First-principles data

substitution of C2H3N3 for H2O in aqueous [Pd(C2H3N3)(H2O)3]²⁺ to form [Pd(C2H3N3)2(H2O)2]²⁺, ligand, in any protonation state: 1,2,4-triazole
functional: PBE0-D3(BJ)/SMD//B3LYP-D4 with no outer waters
remark: the same calculation in ωB97M-V/SMD missed its lab check; the method's mean absolute error on like measurements is 10.0 log units
log10 of the binding constant at 25 °C: 9.4

reaction [Rh(NH3)4(H2O)2]³⁺ + NH3 ⇌ [Rh(NH3)5(H2O)]³⁺ + H2O in aqueous solution
functional: PBE0-D3(BJ)/SMD//B3LYP-D4 with 12 explicit outer waters
remark: the same calculation in ωB97M-V/SMD missed its lab check; the method's mean absolute error on like measurements is 3.3 log units
log10 of the binding constant at 25 °C: 9.2

the aqueous equilibrium [Cd(CH2N5)(H2O)5]⁺ + CH2N5⁻ ⇌ [Cd(CH2N5)2(H2O)4] + H2O, ligand, in any protonation state: 5-aminotetrazolate
functional: LC-ωPBE-D3(BJ)/SMD//B3LYP-D4 with no outer waters
remark: the same calculation in ωB97M-V/SMD missed its lab check; the method's mean absolute error on like measurements is 10.4 log units
log10 of the binding constant at 25 °C: 4.5

reaction [Rh(H2O)6]³⁺ + C3H4N2 ⇌ [Rh(C3H4N2)(H2O)5]³⁺ + H2O in aqueous solution, ligand, in any protonation state: pyrazole
functional: PBE0-D3(BJ)/SMD//B3LYP-D4 with no outer waters
remark: the same calculation in ωB97M-V/SMD missed its lab check; the method's mean absolute error on like measurements is 10.0 log units
log10 of the binding constant at 25 °C: 10.5

the aqueous equilibrium [Hg(C2H3O2)(H2O)3]⁺ + C2H3O2⁻ + H2O ⇌ [Hg(C2H3O2)2(H2O)4], ligand, in any protonation state: acetate
functional: r2SCAN-D4/SMD//B3LYP-D4 with 12 explicit outer waters
remark: the same calculation in ωB97M-V/SMD missed its lab check; the method's mean absolute error on like measurements is 2.9 log units; a structure keeps a stray imaginary mode
log10 of the binding constant at 25 °C: 3.7

binding of NO3⁻ to [Zn(NO3)2(H2O)4] in water to give [Zn(NO3)3(H2O)3]⁻ and H2O, ligand, in any protonation state: nitrate
functional: PBE0-D3(BJ)/SMD//B3LYP-D4 with 12 explicit outer waters
remark: the same calculation in ωB97M-V/SMD missed its lab check; the method's mean absolute error on like measurements is 3.3 log units
log10 of the binding constant at 25 °C: -0.6

the aqueous equilibrium [Pt(C3H4N2)(H2O)3]²⁺ + C3H4N2 ⇌ [Pt(C3H4N2)2(H2O)2]²⁺ + H2O, ligand, in any protonation state: pyrazole
functional: ωB97M-V/C-PCM//B3LYP-D4 with no outer waters
remark: the same calculation in ωB97M-V/SMD missed its lab check
log10 of the binding constant at 25 °C: 14.2

the aqueous equilibrium [Ir(H2O)6]³⁺ + C2O4²⁻ ⇌ [Ir(C2O4)(H2O)4]⁺ + 2 H2O, ligand, in any protonation state: oxalate
functional: ωB97M-V/SMD//B3LYP-D4 with 12 explicit outer waters
remark: this method missed its lab check; the method's mean absolute error on like measurements is 2.5 log units
log10 of the binding constant at 25 °C: 12.2
standard Gibbs energy of reaction at 25 °C: -69.4 kJ/mol

aqueous equilibrium [Sc(H2O)7]³⁺ + Cl⁻ ⇌ [ScCl(H2O)5]²⁺ + 2 H2O
functional: DLPNO-CCSD(T)/CBS//B3LYP-D4 plus ωB97M-V/SMD solvation with no outer waters
remark: the same calculation in ωB97M-V/SMD missed its lab check; the method's mean absolute error on like measurements is 9.5 log units
log10 of the binding constant at 25 °C: 11.8

aqueous complexation of [Zn(C2H8N2)2(H2O)2]²⁺ by C2H8N2 yielding [Zn(C2H8N2)3]²⁺ + 2 H2O, ligand, in any protonation state: ethylenediamine
functional: LC-ωPBE-D3(BJ)/SMD//B3LYP-D4 with no outer waters
remark: the same calculation in ωB97M-V/SMD missed its lab check; the method's mean absolute error on like measurements is 10.4 log units
log10 of the binding constant at 25 °C: 9.7

aqueous-phase reaction of [Cd(H2PO4)(H2O)5]⁺ with H2PO4⁻ giving [Cd(H2PO4)2(H2O)4] + H2O, ligand, in any protonation state: phosphate
functional: r2SCAN-D4/SMD//B3LYP-D4 with 12 explicit outer waters
remark: the same calculation in ωB97M-V/SMD missed its lab check; the method's mean absolute error on like measurements is 2.9 log units
log10 of the binding constant at 25 °C: -0.2

the aqueous equilibrium [Ru(C2H3O2)2(H2O)4]⁺ + C2H3O2⁻ ⇌ [Ru(C2H3O2)3(H2O)3] + H2O, ligand, in any protonation state: acetate
functional: PBE0-D3(BJ)/SMD//B3LYP-D4 with 12 explicit outer waters
remark: the same calculation in ωB97M-V/SMD missed its lab check; the method's mean absolute error on like measurements is 3.3 log units
log10 of the binding constant at 25 °C: 1.7